At the r²SCAN+rVV10//rev-vdW-DF2 level, the reaction Rh(EtCp)(cod)* → Rh(cod)* + (EtCp)* on Rh(111) precovered with 1.3 (EtCp) per nm² (1.57 nm² cell, cod: 1,5-cyclooctadiene) (remark: the same calculation in rev-vdW-DF2 missed its lab check on clean surfaces' barriers; the energy of spin polarization is rev-vdW-DF2's; the path may rise further; any barrier to entering the layer is left out; only an estimate, as no saddle converged; the slab's lower magnetic state isn't used) shows a transition-state energy relative to the gas-phase reactant of -0.69 eV.
At the r²SCAN on HSE06 geometries level, an Al-on-Hf substitution complexed with a Si-on-Hf substitution in monoclinic hafnium(IV) oxide (P2_1/c) (charge 0, spin 1/2, about C1 symmetry, nucleus: O with 1 O at 2.13 Å and 3 Hf at 2.14 to 2.20 Å, with the most spin) (remark: a lower, rearranged state exists; in a test radical the isotropic part was over 25% off the all-electron value) shows a ¹⁷O Fermi contact term of -106 MHz and a uniaxial hyperfine constant b of the oxygen-17 nucleus (A∥ = a + 2b) of -88.3 MHz.